First-principles data

Formula; Theory; Remark; Hopping barrier along the easiest diffusion direction [eV]
individual rhenium adatom on the surface of monolayer 1T-ZrS2; GGA-PBEsol; the same calculation in r2SCAN+rVV10 missed its lab check on barriers; 0.773